Computed values

full-Heusler AlCo2Fe
functional: DFT (PBEsol)
bulk modulus: 210 GPa

Li2NiO2 (110) surface (No. 36)
functional: r²SCAN+U
surface energy: 1.04 J/m²

ordered BaTe0.2S0.8 (No. 166), compare: mixture
functional: PBEsol against the same mixture relaxed again
energy in PBEsol above the mixture of its competing phases: 17 meV per atom

BeFeN2 (No. 122)
functional: DFT (r2SCAN)
formation energy: -0.36 eV per atom

BiC2CuO6 (No. 14)
functional: r²SCAN+rVV10
volume: 12.3 Å³ per atom

H4NdPd3 (No. 5)
functional: r²SCAN+rVV10
volume: 10.8 Å³ per atom

CoIn2Pr (No. 65)
functional: DFT (r2SCAN)
shear modulus: 30 GPa
Young's modulus: 78 GPa

Al2Ge4Mn4Sr (No. 139)
functional: DFT (r2SCAN)
largest atomic moment: 3.50 μB
magnetisation: 0.00 T
size of the spin polarisation at Fermi level: 0.00 %
lead of parallel spins over the best other order: -87 meV per magnetic atom

Al2HfSe5 (No. 186)
functional: r²SCAN+rVV10
magnetic moment: 0.00 μB per atom

Tl4SnTe3 (I4/mcm)
functional: r²SCAN+rVV10
bulk modulus: 34 GPa

NbO3Sn (No. 2)
functional: r²SCAN+rVV10
formation energy: -2.23 eV per atom

B3ScSe6 (No. 150)
functional: the learned potential PET-MAD, at its own relaxed structure and not DFT's
volume in a learned potential, at its own relaxed structure: 20.12 Å³ per atom
formation energy in a learned potential, at its own relaxed structures: -0.483 eV per atom
energy above rivals in a learned potential, at its own relaxed structures: 173 meV per atom

N6SnW2Zr (No. 146)
functional: r²SCAN+rVV10
density: 9.36 g/cm³
energy above competing phases: 196 meV/atom
cohesive energy: 6.06 eV/atom
states at Fermi level: 0.52 per eV per atom

InZr2SiN5 (P4/nmm)
functional: DFT (r2SCAN)
volume: 12.6 Å³ per atom

CW9 (No. 12)
functional: DFT (r2SCAN)
density: 18.68 g/cm³
energy above competing phases: 65 meV/atom
cohesive energy: 7.90 eV/atom
states at Fermi level: 0.36 per eV per atom

O4Ru2Sr (No. 62)
functional: DFT (r2SCAN)
density: 7.28 g/cm³
energy above competing phases: 133 meV/atom
cohesive energy: 5.27 eV/atom

Ti11CrAl6N6 (P31m), (0001) surface
functional: DFT (r2SCAN)
surface energy: 2.13 J/m²

Sr2WO4S (P2/c)
functional: DFT (r2SCAN)
density: 4.85 g/cm³
energy above competing phases: 77 meV/atom
cohesive energy: 5.94 eV/atom

Al2HfN3 (P63mc)
functional: DFT (r2SCAN)
density: 6.84 g/cm³
energy above competing phases: 298 meV/atom
cohesive energy: 6.08 eV/atom
states at Fermi level: 0.20 per eV per atom

MnTe4V4 (No. 8)
functional: r²SCAN+rVV10
largest atomic moment: 3.81 μB
magnetisation: 0.06 T

CrSn4Ti2 (No. 57)
functional: DFT (r2SCAN)
formation energy: -0.16 eV per atom

Al2BeN4Si (No. 121)
functional: DFT (r2SCAN)
formation energy: -1.47 eV per atom

SnGeO (Cmcm)
functional: r²SCAN+rVV10
volume: 18.8 Å³ per atom

Bi (Cmce)
functional: r²SCAN+rVV10
density: 9.78 g/cm³
energy above competing phases: 43 meV/atom
cohesive energy: 2.48 eV/atom
states at Fermi level: 0.16 per eV per atom
experimental value: Bi (R-3m): density = 9.747 g/cm³ (at STP), cohesive energy = 2.15 eV per atom

C2MnO6Sr (No. 148)
functional: PET-OMat, harmonic, on a structure that the potential relaxed and DFT didn't
lowest optical phonon at Γ (negative if imaginary) by a learned potential: 94 cm⁻¹
highest phonon at Γ without the LO shift by a learned potential: 1395 cm⁻¹
lowest phonon among the waves that double the cell (negative if imaginary) by a learned potential: 40 cm⁻¹
most imaginary phonon (negative, or 0 if there is none) by a learned potential: 0 cm⁻¹
top of the phonon spectrum by a learned potential: 1486 cm⁻¹
mean phonon frequency by a learned potential: 511 cm⁻¹

BNO4 (No. 57)
functional: r²SCAN+rVV10
bulk modulus: 29 GPa

AsBrTe (No. 216)
functional: r²SCAN+rVV10
magnetic moment: 0.00 μB per atom

AsISr2 (No. 166)
functional: DFT (r2SCAN)
formation energy: -1.70 eV per atom

In6O12Re (No. 148)
functional: DFT (r2SCAN)
density: 7.57 g/cm³
energy above competing phases: 43 meV/atom
cohesive energy: 4.74 eV/atom

Ra2BaIrO6 (I4/m)
functional: hybrid DFT (HSE06)
calculated least direct gap: 1.93 eV

MnFe2NiGe2 (P-3m1)
functional: DFT (r2SCAN)
shear modulus: 60 GPa
Young's modulus: 158 GPa

MoOS3Sr2 (No. 29)
functional: DFT (r2SCAN)
density: 4.33 g/cm³
energy above competing phases: 104 meV/atom
cohesive energy: 4.98 eV/atom